Simulation summary

Q: What does HSE06 on r2SCAN geometries give for a Ga atom (bonded to 4 O at 1.83 to 1.92 Å) in amorphous InGaZnO4 (cooled at 3 K/ps) (defect-free, quenched sample 8) (remark: such values missed their lab check; a learned potential made the glass)?
A: The ⁷¹Ga C_Q is 13.6 MHz.

Q: What does transition-state theory on HSE06-D3(BJ)//r2SCAN+rVV10 give for the etch step (*O)Si(CH3)3 + H2O(g) → (*O)Si(CH3)2(OH) + CH4(g) (H2O replacing CH3) on α-cristobalite SiO2(101) with 2.4 OSiMe3 and 2.4 OH per nm² (1.63 nm² cell) (remark: r2SCAN+rVV10 missed its lab check on barriers)?
A: The log10 of the pseudo-first-order rate constant in s⁻¹ per free site, from the gas at 1 Torr and 250 °C is -13.9, the log10 of the pseudo-first-order rate constant in s⁻¹ per free site, from the gas at 1 Torr and 600 °C is -7.5, the log10 of the unimolecular rate constant in s⁻¹ at 25 °C, adsorbed state to transition state is -26.0, the log10 of the unimolecular rate constant in s⁻¹ at 250 °C, adsorbed state to transition state is -9.5 and the log10 of the unimolecular rate constant in s⁻¹ at 600 °C, adsorbed state to transition state is -0.7.